Al(dmap)I2 adsorbed on Al/Cu-terminated η2-CuAl(001) (axes b < c < a), dmap: 1-dimethylamino-2-propoxide | r2SCAN+rVV10//rev-vdW-DF2 (remark: the same calculation in rev-vdW-DF2 missed its lab check on binding energies; some starts fell apart, so it may be short-lived) | adsorption free energy in the harmonic approximation at 200 °C and 10 Pa: -1.06 eV | adsorption free energy in the harmonic approximation at 300 °C and 10 Pa: -0.75 eV | adsorption free energy in the harmonic approximation at 400 °C and 10 Pa: -0.45 eV
aqueous cleavage of the Si-O bond of the silicon oxynitride cluster model Si(NH2)(OH)2-OSiH3 by two HF, extra explicit H2O: 3, etchant: 1 mol/L, preassociated, mechanism: associative | PBE0-D3(BJ)/SMD//B3LYP-D4 (remark: this method missed its lab check; the change with temperature is unreliable; probably overstates the barrier, as another protonated group would leave first) | log10 of the Eyring rate constant per bond (s⁻¹) at 80 °C and 1 M preassociated etchant: 5.6
OH-terminated m-HfO2(-111) (terminal OH: 2.3 nm⁻², bridging OH: 2.3 nm⁻²), N atom (in C6H18HfN3; bonded to 2 C and Hf) of the adsorbed product of the step O-H* + HfCp(NMe2)3 → O-Hf(NMe2)3* + CpH, adsorbate coverage of 0.76 per nm² | HSE06 ΔSCF on r2SCAN+rVV10 geometries (remark: not checked against measurements; the product may have lower forms) | core-level shift of N 1s, referenced to N bonded to 2 C and Hf in isolated HfCp(NMe2)3, mean of 3 such atoms: -0.13 eV
Si(111), with one H on each top Si atom, ordered monolayer of the alkene C8H3F5 (Si-H* + R-CH=CH2 → Si-CH2CH2R*, R = pentafluorophenyl), 3.13 molecules per nm², 2 per cell | rev-vdW-DF2 (remark: this kind of calculation missed its lab check; such tilts were far too large) | average tilt of the tails away from the perpendicular to the surface: 9.5 °
bare (110) surface of In0.5Ga0.5As, etch step *GaBr2 + HBr(g) → *GaBr2-Br + H (on 1 As), where Br is shared with In (HBr splitting its H-Br bond; once the site has reacted with 2 HBr), 1.46 nm² surface cell | transition-state theory on r2SCAN+rVV10 (remark: not checked against measurements; the alloy is an ordered stand-in; the molecule first splits at other atoms) | base-10 logarithm of the reaction rate in s⁻¹ per unoccupied site, starting from the gaseous reactant at 1 Torr and 600 °C: 4.6 | log10(k/s⁻¹) at 25 °C, from an intermediate: -5.0 | log10(k/s⁻¹) at 250 °C, from an intermediate: 2.6 | log10(k/s⁻¹) at 600 °C, from an intermediate: 6.7
Ni at the coincidence interface of Mo(110) with N-terminated WC-type TaN(0001), one solute atom per 1.05 nm², matched at 15:14 surface cells, rotated by 0.4°, TaN strained by 1.4% and -0.7% | r2SCAN (remark: this method missed its lab check; an idealized interface, with no sites tried inside the TaN; the fracture surfaces are metastable) | Rice-Wang embrittlement energy per solute atom, signed negative for embrittlers and positive for cohesion enhancers, solute ending up on the TaN fracture surface: -0.26 eV | solute-induced change in the work of separation per unit area, with the solute left on the TaN fracture surface: -0.04 J m⁻²
amorphous multicomponent oxide with In, Ga and Zn cations in a mole ratio of 1:2:1, O atom (neighbours Ga at 1.85 Å (which has 4 O), Zn at 1.92 Å (4 O), In at 2.06 Å (4 O); 3.03 Å from the defect) at an O vacancy (charge 0; the missing O was bonded to 1 In, 1 Ga and 1 Zn; nearest metals Ga at 1.7 Å, Zn at 1.7 Å, In at 2.9 Å, Ga at 3.1 Å and Ga at 3.2 Å) | HSE06 ΔSCF on r2SCAN geometries (remark: not checked against measurements; a learned potential made the glass; includes a lasting rearrangement of the glass) | XPS chemical shift ΔEb of the O 1s level relative to its mean in the defect-free film: 0.67 eV
amorphous indium zinc oxide with an atomic In:Zn ratio of 2:1, O atom (bonded to 2 In and 1 Zn; 2.95 Å from the defect) at interstitial H (charge -1; as H on metal; nearest metals In at 1.8 Å, In at 1.9 Å, Zn at 2.6 Å, In at 3.2 Å and Zn at 3.5 Å) | LAK on r2SCAN geometries (remark: such values missed their lab check; a learned potential made the glass; usually not the lowest form at this charge) | C_Q (e²qQ/h) of ¹⁷O: 3.30 MHz
2H-molybdenum ditelluride, Ga_Mo defect | DD-RSH-CAM (remark: this charge state isn't settled) | minimum Ga–Te interatomic distance in charge state +1: 2.69 angstrom | displacement of Ga from the lattice site in charge state +1: 1.06 angstrom | minimum Ga–Te interatomic distance in charge state 0: 2.67 angstrom | displacement of Ga from the lattice site in charge state 0: 1.10 angstrom | minimum Ga–Te interatomic distance in charge state -1: 2.76 angstrom | displacement of Ga from the lattice site in charge state -1: 0.10 angstrom
amorphous indium zinc oxide with an atomic In:Zn ratio of 1:5, Zn atom (neighbours O at 1.95, 1.95 and 2.02 Å; H at 1.68 Å; nearest metal Zn at 3.02 Å; 1.68 Å from the defect) at an O vacancy holding two H (charge 0; as two H on metals; the missing O was bonded to 2 In and 2 Zn; nearest metals Zn at 1.9 Å, In at 2.2 Å, In at 2.5 Å, Zn at 2.7 Å and Zn at 3.6 Å) | HSE06 on r2SCAN geometries (remark: such values missed their lab check; a learned potential made the glass; the sign means little, as η is near 1) | ⁶⁷Zn quadrupole coupling C_Q (eQV_zz/h): 11.5 MHz | asymmetry parameter of the nuclear quadrupole interaction: 0.97
am-In2O3, In atom (bonded to 6 O; 3.74 Å from the defect) at an O vacancy (charge +2; the missing O was bonded to 3 In; nearest metals In at 2.1 Å, In at 2.2 Å, In at 2.4 Å, In at 2.8 Å and In at 3.3 Å) | r2SCAN (remark: not checked against measurements; a learned potential made the glass; without the cell's charged background, about 0.2 eV higher per unit of positive charge; with the core hole its sign may differ) | initial-state In 1s core-level shift (CLS) from the mean In binding energy in the defect-free film: -0.14 eV | defect-induced initial-state shift in the In 1s binding energy of the same atom: 0.18 eV
CdTe (F-43m) with Na on 1.56% of the Cd sites (2.3×10²⁰ cm⁻³), periodic array of neutral dopants, at the undoped r2SCAN+rVV10 lattice, no spin-orbit coupling | TASK on r2SCAN geometries (remark: not checked against measurements) | εv − εF: 0.077 eV | CBM position above EF: 2.075 eV
SiH3N(CH3)2(a) → SiH2N(CH3)2(a) + H(a) on Si-terminated NiSi2(111) predosed to a coverage of 8.7 Cl atoms/nm², surface cell area 1.15 nm² | harmonic transition-state theory on optB88-vdW//rev-vdW-DF2 (remark: the same calculation in rev-vdW-DF2 missed its lab check on clean surfaces' barriers; the surface itself rearranges; the layer rearranges into a higher form than its reference, and a lower one may exist; may be too fast, as any rise to the separated fragments isn't counted) | lg(k_fwd/s⁻¹) at 200 °C: -3.8 | lg(k_fwd/s⁻¹) at 300 °C: -1.1 | lg(k_fwd/s⁻¹) at 400 °C: 0.7 | log10 of the reactive sticking coefficient at 300 °C, neglecting site blocking by the layer: -12.9
Ge4SeS3 (space group P-1), C on S's site, an ordered alloy, on the 2i site with 3 Ge neighbours at a mean 2.43 Å, with the pure elements as reservoirs | rev-vdW-DF2 with HSE06 band edges (remark: not checked against measurements) | defect formation enthalpy with the Fermi energy at midgap: 3.31 eV | thermodynamically stable charge state at EF = E_VBM + Eg/2: -2 e
amorphous indium gallium oxide with an atomic In:Ga ratio of 1:1, O atom (bonded to 2 In and 1 Ga at 1.93 to 2.12 Å), quenched, defect-free, sample ID 5 | r2SCAN (remark: such values missed their lab check; a learned potential made the glass) | C_Q (e²qQ/h) of ¹⁷O: 2.50 MHz | asymmetry parameter of the nuclear quadrupole interaction: 0.86
polar orthorhombic (Pca21) HfO2 with Tb on 6.25% of the cation sites and compensating vacancies on 1.56% of the O sites, stress-free, one quasi-random Hf30Tb2O63 cell, single domain, axis 1 the long one and 3 along the polarization as counted from fluorite | PBEsol (remark: not checked against measurements) | d33 piezoelectric coefficient: -2.2 pm/V | d31 piezoelectric coefficient: -2.1 pm/V | d32 piezoelectric coefficient: -2.1 pm/V | d15 piezoelectric coefficient: -2.5 pm/V | d24 piezoelectric coefficient: 7.6 pm/V | effective d33,f of a film clamped by its substrate, along c: -3.53 pm/V